Calculated properties

Compound	Space group	System	Functional	Change in total relaxation volume on association of the two defects [Å3]	Maximum displacement d_max of the host atoms [angstrom]	net Bader charge of aluminum [e]	Closest Al-Ir contact [angstrom]	off-center displacement of Al [angstrom]	net Bader charge of fluorine [e]
Ir (iridium)	Fm-3m, #225	defect pair of aluminum and off-center fluorine, each replacing one iridium atom,, 108-site supercell, 4.23 Å apart, on lattice sites 3.85 Å apart, sharing no host neighbours, F beside 3 Ir	r²SCAN	0.2	0.07	2.24	2.70	0.02	-0.65